Relaxed structures from a DFT study of N on O's site next to N on O's site in ZrSiO4 (I41/amd)

They can include metastable forms and reference structures, such as a clean host or a free molecule. Learned potentials proposed many of the starting structures, and made any amorphous part.

A periodic cell (N2O118Si30Zr30, charge -2), relaxed in r2SCAN:
180
Lattice="-9.9343 3.3114 -8.9818 3.3114 9.9343 8.9818 9.9343 -3.3114 -8.9818" pbc="T T T"
O -0.004 1.218 -16.043
O 1.242 3.308 -14.536
O 1.224 -0.002 -13.9
Zr 3.307 -0.001 -13.462
Si 0.014 3.316 -13.474
N -3.279 2.084 -13.117
O 3.318 2.094 -13.035
O 0.015 2.092 -12.408
O 0.024 4.538 -12.405
Si -3.32 3.301 -11.975
Si 3.31 3.315 -11.969
O 2.09 -0.001 -11.551
O 2.096 6.626 -11.552
O 4.528 -0.001 -11.544
O -2.044 3.346 -10.918
O 2.095 3.316 -10.896
O 4.531 3.312 -10.899
N -4.538 3.343 -10.834
Si 3.305 -0.001 -10.476
Zr -6.52 3.311 -10.464
Zr -0.025 3.312 -10.472
Si 3.317 6.621 -10.482
O 6.622 -1.223 -10.059
O 0.007 1.215 -10.055
O 6.622 1.211 -10.055
O 0.008 5.41 -10.056
O -3.273 1.185 -9.384
O 3.305 1.221 -9.409
O -3.274 5.45 -9.375
O 3.318 5.402 -9.408
O 3.313 7.835 -9.408
Zr -3.365 3.319 -9.057
Si 0.007 -0.002 -8.983
Si 6.622 -0.008 -8.972
Zr 3.303 3.311 -8.98
Si 0.005 6.624 -8.979
O -1.22 3.315 -8.566
O 5.401 3.299 -8.554
O -7.864 3.31 -8.52
O -5.416 3.307 -8.479
O 1.22 3.32 -8.545
O 1.224 0.003 -7.911
O 5.388 -0.01 -7.929
O 7.856 -0.007 -7.927
O -1.212 6.633 -7.906
O 1.227 6.613 -7.914
O 5.402 6.617 -7.902
Zr 3.326 0.004 -7.477
Si -6.652 3.308 -7.454
Si -0.015 3.321 -7.489
Si 6.619 3.294 -7.477
Zr -3.305 6.613 -7.486
Zr 3.311 6.626 -7.485
O 3.298 2.102 -7.064
O 3.317 4.534 -7.06
O 3.314 8.709 -7.063
O -3.321 2.078 -7.041
O -3.325 4.546 -7.042
O 6.625 -2.106 -6.492
O -0.009 2.098 -6.416
O 6.62 2.09 -6.401
O -6.644 4.53 -6.384
O -0.011 4.536 -6.409
O 6.621 4.53 -6.422
O 0.01 8.691 -6.45
Zr 0.003 0.005 -5.991
Si -3.321 3.312 -5.997
Si 3.307 3.316 -5.987
Zr -6.621 6.622 -5.984
Zr -0.001 6.645 -5.971
Zr 6.623 6.613 -5.982
Si 3.316 9.93 -5.993
Zr 6.63 -0.055 -5.912
O 2.078 -0.004 -5.566
O 4.497 0.037 -5.584
O 8.762 0.041 -5.593
O -4.535 6.632 -5.554
O -2.097 6.625 -5.559
O 2.097 6.614 -5.563
O 4.53 6.619 -5.558
O -4.535 3.311 -4.91
O -2.102 3.312 -4.914
O 2.084 3.322 -4.922
O 4.522 3.317 -4.914
O 8.725 3.319 -4.915
O -2.108 9.914 -4.917
O 2.111 9.912 -4.917
Si 3.301 0.003 -4.489
Zr -0.006 3.316 -4.497
Zr 6.622 3.284 -4.496
Si -3.314 6.627 -4.486
Si 3.311 6.617 -4.487
Zr 0.002 10.035 -4.506
O 0 1.221 -4.074
O 6.658 1.266 -4.05
O -0.005 5.395 -4.056
O 6.618 5.404 -4.07
O -6.623 7.843 -4.062
O 0 7.831 -4.072
O 6.621 7.84 -4.058
O -3.316 1.219 -3.425
O 3.279 1.235 -3.438
O -3.313 5.404 -3.417
O 3.307 5.4 -3.414
O 9.937 5.404 -3.421
O -3.318 7.84 -3.409
O 3.319 7.836 -3.415
Si 0.011 0.003 -2.996
Zr -3.314 3.311 -2.994
Zr 3.312 3.296 -2.987
Zr 9.932 3.307 -2.993
Si -0.002 6.629 -2.997
Si 6.62 6.616 -2.995
Zr -3.294 9.948 -2.992
Zr 3.295 9.938 -3.002
O -1.222 3.308 -2.569
O 1.214 3.319 -2.575
O 5.402 3.325 -2.56
O 7.848 3.334 -2.564
O -5.402 9.926 -2.574
O -1.228 9.911 -2.546
O 1.236 9.901 -2.549
O 1.211 0 -1.918
O -1.22 6.616 -1.918
O 1.217 6.621 -1.919
O 5.402 6.621 -1.921
O 7.842 6.622 -1.929
Si 0 3.313 -1.499
Si 6.626 3.324 -1.496
Zr -3.311 6.618 -1.491
Zr 3.309 6.624 -1.498
Zr 9.94 6.62 -1.506
Si 0.005 9.923 -1.497
O 3.29 2.113 -1.069
O 3.308 4.544 -1.062
O 9.941 4.527 -1.076
O -3.317 8.698 -1.058
O 3.322 8.711 -1.069
O -3.329 11.133 -1.07
O 0.002 2.095 -0.43
O 0.004 4.533 -0.429
O 6.615 4.552 -0.431
O -0.006 8.699 -0.422
O 6.615 8.712 -0.428
Zr 0.023 0.001 -0.022
Si 3.307 3.32 0.005
Zr -0.003 6.624 0.002
Zr 6.626 6.623 0
Si -3.315 9.926 0.003
O -2.096 6.61 0.429
O 2.093 6.629 0.425
O 4.529 6.625 0.427
O 8.718 6.597 0.397
O 11.162 6.597 0.391
O 2.092 3.32 1.081
O 4.527 3.314 1.078
O -2.097 9.934 1.077
O 2.103 9.922 1.076
Zr -0.01 3.313 1.499
Si 3.311 6.625 1.497
Si 9.944 6.592 1.465
Zr 0.004 9.949 1.49
O 0.016 5.414 1.916
O 6.618 5.403 1.915
O 0 7.847 1.923
O 6.624 7.838 1.92
O 3.308 5.407 2.57
O 3.312 7.843 2.568
O -3.336 12.021 2.598
Si 0.005 6.629 2.993
Si 6.618 6.617 2.993
O -1.223 9.928 3.423
O 1.22 9.931 3.419
O 1.225 6.629 4.064
O 5.392 6.616 4.056
Zr 3.316 6.627 4.493
Si 0 9.933 4.487
O 3.312 8.718 4.91
O 6.602 8.704 5.541
O 2.086 9.937 7.039
